First-principles data

## YAlF6 in Fm-3m, -1.5% biaxial strain in the (001) plane
PET-OMat-S (machine-learned potential) results
atomic volume: 15.7 Å³ per atom

## Sr2CN2F2 in P-3m1, +0.5% uniaxial strain along [1-100]
WC results
atomic volume: 16.6 Å³ per atom

## AgAlSnS4 in #82
r2SCAN results
atomic volume: 24.2 Å³ per atom

## KIrS2 in P-3m1
r2SCAN results
atomic volume: 20.3 Å³ per atom

## Cs2LiAlCl6 in #225, (111) in-plane biaxial strain of +2.25%
r2SCAN results
atomic volume: 26.6 Å³ per atom

## Mg4PtZnGe2 in #187
HSE06 results
atomic volume: 18.5 Å³ per atom

## BiSc2AlN4 in Pmmm
HSE06 results
atomic volume: 12.0 Å³ per atom

## BaBi2O4 in Cmcm
HSE12s results
atomic volume: 17.1 Å³ per atom